r²SCAN+rVV10 gives the etch step CF4(g) → CF2 (on 1 N) + 2 F (each on 1 Si), with the surface's Si-N formed (CF4 breaking its C-F bond) on bare β-Si3N4(0001) (1.50 nm² cell) (remark: not checked against measurements; the surface is metastable, as it has a lower form) an activation barrier (from the adsorbed state) of 0.52 eV, a transition-state energy (relative to the separated reactants) of 0.10 eV, a reverse barrier of 5.10 eV and an overall barrier (largest rise from any state to a later one) of 0.52 eV.
finite-field PBEsol predicts that those unreacted Si-H bonds that were held in place (14 per cell) around the step H* + H* → H2(g) (with both atoms from the first of two neighbouring top atoms that aren't dimerised (SiH-H and SiH-H); each site atom also has an outer H) on H-terminated Si(001)-(2×1) (A_cell = 2.4 nm²) (remark: not checked against measurements; the product may have lower forms; each bond is taken as a local mode) has a summed infrared intensity of their stretches (after the step, field normal to the surface) of 178 km/mol.
PBEsol ΔSCF on r²SCAN+rVV10 geometries predicts that a surface Hf atom (bonded to 5 O and H, and to C of the adsorbate; 0.8 Å below the adsorbate-free surface's top heavy atom) beside intact adsorbed GaMe3 on bare monoclinic HfO2(001) (coverage 0.95 per nm²) (remark: its lab check passed, but had no case like this; the surface is metastable, as it has a lower form; its calibration, in a metal, may not carry over; less sure for a transition metal in a compound) has a core-level Hf 4f7/2 binding energy (from the vacuum level of the adsorbate-free surface, calibrated to one measured line) of 21.78 eV.
r²SCAN on r²SCAN+rVV10 geometries gives reacted 2,2,6,6-tetramethyl-3,5-heptanedione (enol) (split into C11H19O2 (on Zr) and H (on O)) on ZrO2(-111) (monoclinic, hydroxylated, bridging OH at 4.5 nm⁻²) (θ = 0.56 nm⁻²) (remark: other products may be lower) a shift of the vacuum level by the adsorbate (relative to the adsorbate-free surface) of -0.45 eV.
RPBE on r²SCAN geometries predicts that rhenium in an interstitial position in tungsten mononitride (WN) (space group Pm-3m) (remark: not checked against measurements; it pushes an atom of W off its site) has a solution energy (against bulk Re) of 1.65 eV.
HSE06 predicts that Nb on Hf's site near the interface of monoclinic HfO2(001) on amorphous SiO2 (depth 1.0 Å into m-HfO2 measured from interface 2, 7 O neighbours) (remark: one site in one model; this method missed its lab check) has an isotropic Nb-93 hyperfine coupling of the atom with the most spin (charge state -1) of -348.5 MHz.
HSE06 gives Ga on As's site next to Zn on Ga's site in zinc-blende GaAs (space group F-43m) (in its lowest form at each charge) (remark: the spin is unsure) a transition level above valence band (+1/0) of 0.10 eV, a pressure coefficient of the transition level's height above the valence band (+1/0) of -14 meV/GPa and a pressure coefficient of the transition level's depth below the conduction band (+1/0) of 131 meV/GPa.
transition-state theory on r²SCAN+rVV10 predicts that the reaction O-WF5* + H2S → O-WF4(SH)* + HF (co-reactant's ligand exchange; following O-H* + WF6 → O-WF5* + HF; the grafted W is bonded to one O of the surface) on (101) surface of α-cristobalite SiO2 with 4.9 Q³ silanols per nm² (lateral cell size 1.63 nm²) (remark: this method missed its lab check on barriers; a higher saddle may lie on the way; the products lie above the transition state) has a log10 of the rate of crossing the barrier in s⁻¹ (from the gas at 1 Torr, per free site, 100 °C) of -7.6, a log10 of the rate of crossing the barrier in s⁻¹ (from the gas at 1 Torr, per free site, 200 °C) of -6.1, a log10 of the rate of crossing the barrier in s⁻¹ (from the gas at 1 Torr, per free site, 300 °C) of -5.1, a log10 of the rate of crossing the barrier in s⁻¹ (from the gas at 1 Torr, per free site, 400 °C) of -4.4, a log10 of the rate constant of crossing the barrier in s⁻¹ (from the adsorbed state, 100 °C) of -2.8 and a log10 of the rate constant of crossing the barrier in s⁻¹ (from the adsorbed state, 200 °C) of -0.3.